When Sr3Mg6In5 [Immm] is calculated with DFT (r2SCAN), the ε_2^inter(3 eV) is 11 and the ε_2^inter(5 eV) is 2.9.
When the Nb-Zn compound NbZn₂ [P6₃/mmc, No. 194] is calculated with DFT (r2SCAN), the ε_2^inter(3 eV) is 14 and the ε_2^inter(5 eV) is 9.1.
We ran DFT (r2SCAN) on the Nb-Au compound NbAu₃ [P4/mmm, No. 123] and found that its ε_2^inter(3 eV) is 15 and its ε_2^inter(5 eV) is 8.8.
When V2Ir5Pd [Amm2] is calculated with DFT (r2SCAN), the ε_2^inter(3 eV) is 31 and the ε_2^inter(5 eV) is 9.6.
When the Mg-Pd-Ga compound MgPd₄Ga₃ [R3, No. 146] is calculated with DFT (r2SCAN), the ε_2^inter(0.5 eV) is 71, the ε_2^inter(0.75 eV) is 42, the ε_2^inter(1 eV) is 22, the ε_2^inter(1.25 eV) is 18, the ε_2^inter(1.5 eV) is 18 and the ε_2^inter(2 eV) is 19.
When the Mg-Pd compound Mg₃Pd [Pmmn, No. 59] is calculated with DFT (r2SCAN), the ε_2^inter(0.5 eV) is 78, the ε_2^inter(0.75 eV) is 68, the ε_2^inter(1 eV) is 32, the ε_2^inter(1.25 eV) is 17, the ε_2^inter(1.5 eV) is 12 and the ε_2^inter(2 eV) is 14.
When Ni4RhPt5 [P4/mmm] is calculated with DFT (r2SCAN), the ε_2^inter(3 eV) is 13 and the ε_2^inter(5 eV) is 5.2.
When the Ba-Y-Ga compound BaY₂Ga₆ [P6/mmm, No. 191] is calculated with DFT (r2SCAN), the ε_2^inter(3 eV) is 17 and the ε_2^inter(5 eV) is 8.2.
When Ca₃Pd₄Ge₂ (calcium palladium germanide) [C2/m, No. 12] is calculated with DFT (r2SCAN), the ε_2^inter(3 eV) is 7.1 and the ε_2^inter(5 eV) is 5.4.
When Y₄SiAs₂Se [I4̄m2, No. 119] is calculated with DFT (r2SCAN), the ε_2^inter(3 eV) is 9.3 and the ε_2^inter(5 eV) is 8.8.
When the Ba-La-In-Bi compound Ba₂LaIn₂Bi₄ [C2/m, No. 12] is calculated with r²SCAN+rVV10, the ε_2^inter(0.5 eV) is 13, the ε_2^inter(0.75 eV) is 12, the ε_2^inter(1 eV) is 12, the ε_2^inter(1.25 eV) is 13, the ε_2^inter(1.5 eV) is 11 and the ε_2^inter(2 eV) is 14.
We ran DFT (r2SCAN) on LaAu4Ge2 [P42/mnm] and found that its ε_2^inter(3 eV) is 12 and its ε_2^inter(5 eV) is 6.6.
When Ca₂Ga₂Si (calcium gallium silicide) [C2/m, No. 12] is calculated with DFT (r2SCAN), the ε_2^inter(0.5 eV) is 28, the ε_2^inter(0.75 eV) is 21, the ε_2^inter(1 eV) is 19, the ε_2^inter(1.25 eV) is 15, the ε_2^inter(1.5 eV) is 13 and the ε_2^inter(2 eV) is 17.
When the La-Y-Ag-Zn compound LaYAgZn [P4mm, No. 99] is calculated with DFT (r2SCAN), the ε_2^inter(3 eV) is 8.5 and the ε_2^inter(5 eV) is 5.7.
When the Pr-Pt compound PrPt [Pnma, No. 62] is calculated with DFT (r2SCAN), the ε_2^inter(0.5 eV) is 50, the ε_2^inter(0.75 eV) is 43, the ε_2^inter(1 eV) is 33, the ε_2^inter(1.25 eV) is 20, the ε_2^inter(1.5 eV) is 14 and the ε_2^inter(2 eV) is 13.
We ran DFT (r2SCAN) on the La-Sc-Au-In compound LaScAu₄In₂ [R3̄m, No. 166] and found that its ε_2^inter(3 eV) is 9.6 and its ε_2^inter(5 eV) is 8.0.
When La₂Au₃ZnSi₄ (lanthanum gold zinc silicide) [P4̄m2, No. 115] is calculated with DFT (r2SCAN), the ε_2^inter(0.5 eV) is 62, the ε_2^inter(0.75 eV) is 47, the ε_2^inter(1 eV) is 34, the ε_2^inter(1.25 eV) is 22, the ε_2^inter(1.5 eV) is 18 and the ε_2^inter(2 eV) is 20.
When the La-Pd-Cu compound LaPd₉Cu₃ [C2/m, No. 12] is calculated with DFT (r2SCAN), the ε_2^inter(3 eV) is 16 and the ε_2^inter(5 eV) is 5.7.
We ran DFT (r2SCAN) on YPt₇Sb₂ (yttrium platinum antimonide) [I4/mmm, No. 139] and found that its ε_2^inter(3 eV) is 15 and its ε_2^inter(5 eV) is 7.5.
We ran DFT (r2SCAN) on AlB2-type Ni₂Th and found that its ε_2^inter(3 eV) is 15 and its ε_2^inter(5 eV) is 7.2.
We ran DFT (r2SCAN) on the Ni-Pd-Ag compound NiPd₂Ag [P4/mmm, No. 123] and found that its ε_2^inter(0.5 eV) is 112, its ε_2^inter(0.75 eV) is 62, its ε_2^inter(1 eV) is 36, its ε_2^inter(1.25 eV) is 30, its ε_2^inter(1.5 eV) is 25 and its ε_2^inter(2 eV) is 18.
When Co₂CuSi₂ (cobalt copper silicide) [P4/mbm, No. 127] is calculated with DFT (r2SCAN), the ε_2^inter(3 eV) is 11 and the ε_2^inter(5 eV) is 8.4.
We ran DFT (r2SCAN) on Zr2Pd5Pt5 [C2/m] and found that its ε_2^inter(0.5 eV) is 73, its ε_2^inter(0.75 eV) is 51, its ε_2^inter(1 eV) is 45, its ε_2^inter(1.25 eV) is 39, its ε_2^inter(1.5 eV) is 34 and its ε_2^inter(2 eV) is 28.
When Sc₄Ir₇Ge₆ (scandium iridium germanide) [Im3̄m, No. 229] is calculated with DFT (r2SCAN), the ε_2^inter(0.5 eV) is 8.4, the ε_2^inter(0.75 eV) is 7.5, the ε_2^inter(1 eV) is 6.4, the ε_2^inter(1.25 eV) is 15, the ε_2^inter(1.5 eV) is 13 and the ε_2^inter(2 eV) is 16.